{"formula": "Al2GaPAs2", "sg": "P1", "xc": "GFN1-xTB (tight binding)", "volume [A^3/atom]": 22.0}
{"formula": "InGa2Sb3", "sg": "I-4m2", "case": "(100) facet, 4.4 Å thick", "xc": "r²SCAN", "VBM depth below vacuum [eV]": 4.93}
{"formula": "HfSnO4", "sg": "P21/c", "xc": "PBE0@PBE", "calculated smallest direct gap [eV]": 4.852}
{"formula": "BaCaF2Cl2", "sg": "P4mm", "case": "S substituting for Cl (13-fold site), 25% S", "xc": "GGA-PBE", "calculated widest DOS gap near the Fermi level E_F [eV]": 3.115, "calculated E_LUMO − E_HOMO [eV]": 0.290}
{"formula": "AlGa2B3N3P3", "sg": "P-62m", "xc": "PBE+D3(BJ)", "Hill shear modulus [GPa]": 45.71, "aggregate Young's modulus Y (VRH) [GPa]": 115.4, "frequency of the highest optical mode at Γ in the computed cell [1/cm]": 981.0, "energy relative to the composition-weighted average of AlBNP and GaBNP in their P-6m2 forms [meV/atom]": -0.888, "ν_VRH": 0.262}
{"formula": "SnSSe", "sg": "P2/m", "case": "P incorporated on the Se sublattice, 1 out of 8", "xc": "PBE+D3", "net magnetic moment of the simulation cell (spin only) [μ_B]": 0.999, "max. atomic spin moment m_s [μ_B]": 0.244}
{"formula": "InAlAs2", "sg": "P-3m1", "case": "(10-10) facet, 6.7 Å thick", "xc": "DFT-LDA", "work function φ [eV]": 5.12}
{"formula": "GaB2As3", "sg": "Cm", "xc": "r²SCAN", "lattice parameter along the a axis [Å]": 6.245, "lattice parameter b [Å]": 10.75, "lattice constant c [Å]": 3.563}